{"formula": "Pb2SBr2", "sg": "R-3m", "xc": "BEEF-vdW", "compression modulus [GPa]": 17}
{"formula": "FePS", "sg": "P21/c", "xc": "PET-OMat-S (machine-learned potential)", "compression modulus [GPa]": 158}
{"formula": "K2O", "sg": "Pnma", "xc": "PET-OMAD-S (machine-learned potential)", "compression modulus [GPa]": 25}
{"formula": "V2Pt6B", "sg": "Fm-3m", "xc": "MACE-MPA-0 (machine-learned potential)", "compression modulus [GPa]": 211}
{"formula": "V5Al2C3", "sg": "R-3m", "xc": "SevenNet-l3i5 (machine-learned potential)", "compression modulus [GPa]": 171}
{"formula": "FeCo3Zn4", "sg": "P4/mmm", "xc": "SevenNet-l3i5 (machine-learned potential)", "compression modulus [GPa]": 146}
{"formula": "GeCO4", "sg": "I-4", "xc": "SevenNet-l3i5 (machine-learned potential)", "compression modulus [GPa]": 55}
{"formula": "Sc5AuAg4", "sg": "P4/mmm", "xc": "r²SCAN", "compression modulus [GPa]": 93}
{"formula": "TlInF6", "sg": "R-3", "xc": "HSE", "compression modulus [GPa]": 14}
{"formula": "Pt4Ag3Sn", "sg": "I4/mmm", "xc": "MACE-MPA-0 (machine-learned potential)", "compression modulus [GPa]": 140}
{"formula": "Ba2Ir3O8", "sg": "C2/m", "xc": "MACE-MPA-0 (machine-learned potential)", "compression modulus [GPa]": 101}
{"formula": "CuCdZn5O7", "sg": "R3m", "xc": "MACE-MPA-0 (machine-learned potential)", "compression modulus [GPa]": 119}
{"formula": "Na2Pt4SeS5", "sg": "Cm", "xc": "PET-OMat-S (machine-learned potential)", "compression modulus [GPa]": 34}
{"formula": "Ge2HfSiO8", "sg": "Pmmm", "case": "lattice parameters set to Ge2TiSiO8 values", "xc": "r²SCAN", "compression modulus [GPa]": 328}
{"formula": "BaNiPb3", "sg": "I4mm", "xc": "r²SCAN", "compression modulus [GPa]": 52}
{"formula": "LiHg2GaTe4", "sg": "I-4", "xc": "MACE-MPA-0 (machine-learned potential)", "compression modulus [GPa]": 26}
{"formula": "Co2FeNi3", "sg": "P4/mmm", "xc": "GGA-PBEsol", "compression modulus [GPa]": 227}
{"formula": "Sn2Pb7Si", "sg": "Cm", "xc": "PET-OMAD-S (machine-learned potential)", "compression modulus [GPa]": 34}
{"formula": "GaAlAs2", "sg": "C2/m", "xc": "PET-OMAD-S+D3(BJ) (machine-learned potential)", "compression modulus [GPa]": 65}
{"formula": "CsFeF6", "sg": "R-3m", "xc": "GGA-PBEsol", "compression modulus [GPa]": 15}
{"formula": "Ba5Bi2OS", "sg": "P4/mmm", "xc": "HSE", "compression modulus [GPa]": 36}
{"formula": "Pb4Sn2S3Se3", "sg": "Cm", "xc": "PET-OMAD-S (machine-learned potential)", "compression modulus [GPa]": 46}
{"formula": "Cd2Zn3S2Te3", "sg": "R3m", "xc": "Stillinger-Weber (force field)", "compression modulus [GPa]": 64}
{"formula": "TaTiN", "sg": "P4/nmm", "xc": "GGA-PBEsol", "compression modulus [GPa]": 212}